DFT results

formula & symmetry & system & functional & remark & result \\
\hline
Pb4Sb2S5Te2 & R-3m & -1.6% uniaxial strain along [1-100] & r²SCAN & - & orientationally averaged effective hole mass (harmonic average) 0.139 mₑ \\
orthorhombic InCsCl$_2$ & Cmcm & lattice parameters set to CsAgCl$_2$ values & HSE & - & calculated minimum direct band gap 2.093 eV \\
rhombohedral TaAlCSi & R3m & - & GGA-PBE & - & mass per unit volume 7.729 g/cc; nearest-neighbor distance averaged over all atoms 2.256 Å; a-axis lattice constant 3.052 Å; unit cell dimension c 19.81 Å; average nearest-neighbor distance at the 3-coordinate Al site 2.042 Å \\
BaPbTi2O6 & Amm2 & - & GGA-PBEsol & doubtful & orientationally averaged effective hole mass (harmonic average) 1.222 mₑ \\
cubic SrHfO$_3$ (strontium hafnium oxide) & Pm$\bar{3}$m & external pressure of 20 GPa & r²SCAN & - & electron band mass 0.45 mₑ \\
orthorhombic Ti$_2$HfBa$_3$O$_9$ & Pmm2 & biaxially strained by +1.6% in the (001) plane, cell otherwise fixed & r²SCAN & - & mean in-plane stress (negative in compression) 6.097 GPa \\
orthorhombic Ni$_2$Pt$_3$MnPd$_2$ & Cmmm & - & PET-OMat-S (machine-learned potential) & - & ΔE$_f$ -0.14 eV/atom \\
BiSbSeTe2 & - & sheet, +4.5% uniaxial strain in its plane, at right angles to a shortest lattice vector & PET-OMat-S (machine-learned potential) & - & energy difference ΔE with respect to the unstrained lattice 9.697 meV atom⁻¹; 2D uniaxial stress σ (positive in tension) 2.159 N/m \\
cubic ordered CsCl$_{0.5}$Br$_{0.5}$ & Fm$\bar{3}$m & - & GGA-PBEsol & - & min. optical phonon freq. at Γ (imag. as negative) 59.17 cm⁻¹; average ε$_∞$ 3.068; static refractive index n(0) averaged over directions 1.752; birefringence n$_∥$ − n$_⊥$ relative to the optic axis 0.000 \\
trigonal SnHfS$_3$Se & P3m1 & - & GGA-PBE & - & electron band mass 0.44 mₑ \\
α-Ga2O3 & R-3c & - & GGA-PBE & - & relative energy vs. the C2/m polymorph 30.47 meV atom⁻¹ \\
monoclinic Cu$_4$SiCO$_6$ & C2 & external pressure of 8 GPa & GGA-PBE & - & V/N 12.7 A^3/atom \\
orthorhombic NiFeB$_2$ & Pmn2$_1$ & (001) plane strained biaxially by +2.4% & GGA-PBE & - & a-axis lattice constant 3.146 Å; unit-cell parameter b 5.326 Å; unit cell dimension c 3.891 Å; mass per unit volume 6.936 g/cc; nearest-neighbor distance averaged over all atoms 1.971 Å; shortest Fe–neighbor distance in the first coordination shell 2.045 Å \\
monoclinic InI$_3$ (indium triiodide) & P2$_1$/c & - & HSE06@PBE & - & calculated minimum direct band gap 3.033 eV \\
trigonal Al$_5$Ti & P$\bar{3}$m1 & - & EAM (force field) & - & bulk elastic modulus 76 GPa \\
tetragonal CdCu$_2$GeTe$_4$ & I$\bar{4}$ & (110) plane strained biaxially by +1.5% & GGA-PBE & - & energy difference ΔE with respect to the unstrained lattice 3.248 meV atom⁻¹; mean in-plane stress (negative in compression) 1.117 GPa \\